Within r²SCAN+D4, TiMo6S14Br12 (space group R-3m) is found to have a mean atomic volume of 26.5 Å³ per atom. Co2Ni5Ga4Sb4 (space group C2/m) was studied in r²SCAN+rVV10, where its mean atomic volume equals 15.4 Å³ per atom. Co2TeO6 (space group P321) was studied in r²SCAN+U, where its mean atomic volume equals 10.5 Å³ per atom. Within hybrid DFT (HSE06), Cs2Pb2O3 (space group P-1) is found to have a mean atomic volume of 34.8 Å³ per atom. Within DFT (r2SCAN), CuZnSc2AlO6 (space group P2/m) is found to have a mean atomic volume of 11.5 Å³ per atom. anti-Ruddlesden-Popper Sr4Sb2O (space group I4/mmm) was studied in r²SCAN+rVV10, where its mean atomic volume equals 30.3 Å³ per atom. Cd2ZnBeSe4 (space group Pmn21) was studied in DFT (r2SCAN), where its mean atomic volume equals 23.9 Å³ per atom. NaMo2O4F5 (space group Ama2) was studied in HSE06+D3, where its mean atomic volume equals 14.2 Å³ per atom. GdLuGaAlO6 (space group P-1) was studied in hybrid DFT (HSE06), where its mean atomic volume equals 10.6 Å³ per atom. Within DFT (r2SCAN), LaLuO2 (space group R-3m) is found to have a mean atomic volume of 15.1 Å³ per atom. Within DFT (r2SCAN), Ge11Si5O32 (space group P-4) is found to have a mean atomic volume of 15.5 Å³ per atom. Cs2Mo6Te3Se3 (space group P-6) was studied in r²SCAN+rVV10, where its mean atomic volume equals 27.5 Å³ per atom. Ni5Cu10BN (space group P3m1) was studied in DFT (r2SCAN), where its mean atomic volume equals 10.7 Å³ per atom. NaSrCaInO4 (space group P2/m) was studied in DFT (r2SCAN), where its mean atomic volume equals 13.7 Å³ per atom. NbPd (space group P4/mmm) was studied in DFT (r2SCAN), where its mean atomic volume equals 16.1 Å³ per atom. thallium metavanadate (TlVO3) (space group P2_1/m) was studied in DFT (r2SCAN), where its mean atomic volume equals 16.5 Å³ per atom. Within r²SCANh, GdCuHg10Se4S8 (space group P1) is found to have a mean atomic volume of 26.5 Å³ per atom. Within DFT (r2SCAN), Y7Cu16Sc8GaTe32 (space group Cm) is found to have a mean atomic volume of 27.4 Å³ per atom. Within r²SCAN+rVV10, K5As4 (space group P-1) is found to have a mean atomic volume of 34.3 Å³ per atom. V2Mo3Te10 (space group C2/m) was studied in vdW-DF-cx, where its mean atomic volume equals 24.2 Å³ per atom. Within r²SCAN+rVV10, Sn2RuTe2 (space group P21) is found to have a mean atomic volume of 26.3 Å³ per atom. YPt3Cu6Au3 (space group Imm2) was studied in DFT (LDA), where its mean atomic volume equals 14.2 Å³ per atom. K2SnSe3 (space group Pnma) was studied in DFT (r2SCAN), where its mean atomic volume equals 32.6 Å³ per atom. Within r²SCAN+rVV10, K2Zn(N3)N (space group I4/m) is found to have a mean atomic volume of 20.1 Å³ per atom.